We ran GGA-PBE on monoclinic Al4AsP3 [Pm] and found that its Vickers hardness HV from an empirical formula is 6.176 GPa, its longitudinal acoustic velocity (polycrystalline average) is 6.961 km s⁻¹, its speed of sound (shear waves, polycrystal) is 3.986 km s⁻¹ and its Debye temperature (elastic) is 468.9 K.
When the (111) facet of cubic Cs2GeCl6 [Fm-3m] (thickness t = 5.9 Å) is calculated with GGA-PBEsol, the surface energy γ is 0.1 J/m2.
We ran HSE06 hybrid DFT on a sheet of HfSSe [P3m1] (4 layers) and found that its calculated band-gap energy is 1.2 eV.
When a neutral H interstitial in TiNbCN [R3m] (28-atom cell, from the pure elements) is calculated with GGA-PBEsol, the E_f is 1.5 eV.
When Ga2TeSe [P-6m2] is calculated with DFT-LDA, the calculated energy gap between occupied and unoccupied states is 0.100 eV.
We ran GGA-PBEsol on neutral antisite calcium on the yttrium sublattice in cubic Na3CaYSe4 [P-43m] (supercell of 36 atoms) (remark: doubtful: the moment doesn't fit the electron count, so bands are partly filled on this k-mesh) and found that its total spin moment per cell is 0.572 Bohr magnetons and its maximum spin magnetic moment on a single atom is 0.033 Bohr magnetons.
We ran GGA-PBEsol on the (100) facet of monoclinic Mn2Au5 [C2/m] (thickness t = 9.0 Å) and found that its density of states within about 0.2 eV of the Fermi energy is 0.440 states/eV per atom, its electron spin polarization in an energy window around EF is -30.48 % and its maximum spin magnetic moment on a single atom is 3.992 Bohr magnetons.
When monoclinic Mg6Al2ScGaO12 [Pm] is calculated with GGA-PBEsol (remark: doubtful), the hole effective mass (harmonic mean over directions) is 3.229 mₑ.
We ran r2SCAN meta-GGA on the (001) facet of orthorhombic MoFe2B4 [Immm] (thickness t = 12.5 Å) (remark: doubtful: it includes the strain energy of another functional's geometry) and found that its surface energy γ is 2.1 J/m2.
We ran r2SCAN meta-GGA on the (10-10) facet of hexagonal ScNbInC [P63mc] (thickness t = 14.1 Å) and found that its density of states within about 0.2 eV of the Fermi energy is 0.527 states/eV per atom.
We ran DFT-LDA on a sheet of TiS2 [P-3m1] (4 layers) and found that its workfunction is 6.1 eV.
When the (101) surface of L10 NiFe [P4/mmm] (12.3 Å film) is calculated with DFT-LDA, the net magnetic moment μ is 1.7 μB/atom.